DFT results

With GGA-PBEsol, we obtain for cinnabar HgTe (ε_biax = +1.5% in the (0001) plane) an E_strain of 1.629 meV atom⁻¹ and an average in-plane normal stress (+ tensile, − compressive) of 0.569 GPa.